Calculated properties

SnY₄Te₃ in Cmmm by r2SCAN+rVV10 -> states at the Fermi level 0.36 per eV per atom
ZrCo₂Si in Cmcm by r2SCAN -> electrons per atom (filled shells, Co 3d) 7.8, band centre from the valence band top (filled shells, Co 3d) -2.46 eV, electrons per atom (filled shells, Zr 4d) 3.2, band centre from the valence band top (filled shells, Zr 4d) -2.58 eV, electrons per atom (filled shells, Si 3p) 3.1, band centre from the valence band top (filled shells, Si 3p) -4.17 eV
TlPbCrCl6 in P312 by r2SCAN+U+rVV10 -> electron density of states mass 4.9 m_e, effective density of conduction states at 300 K 2.7e+20 per cm³, distance to the next conduction band of its spin 0.02 eV, hole mass 2.7 m_e, hole density of states mass 2.7 m_e, effective density of valence states at 300 K 1.1e+20 per cm³
ordered Sr₀.₅Ca₀.₅Al in Cmcm by r2SCAN -> quadrupole coupling size (Ca) 0.620 MHz, highest NQR line (Ca) 0.132 MHz, field gradient Vzz (Al) 1.80 ×10²¹ V/m², field gradient's asymmetry (Al) 0.08, quadrupole coupling size (Al) 6.38 MHz, highest NQR line (Al) 1.91 MHz
Tl2SrCrCl6 in P-1 by r2SCAN+U+rVV10 -> other spins edge below the valence band top 2.00 eV, other spins edge above the conduction band bottom 0.67 eV
Sn₂GaAu₄Sb in P2/m by r2SCAN -> resistivity times mean free path along worst axis 9.68 ×10⁻¹⁶ Ω m²
Ag7Zn2Ga2 in Imm2 by r2SCAN -> permittivity at 633 nm (ε1) -16, permittivity at 633 nm (ε2) 12
BiLi₄Rb₂Sb in Pmm2 by r2SCAN+rVV10 -> volume 29.8 Å³/atom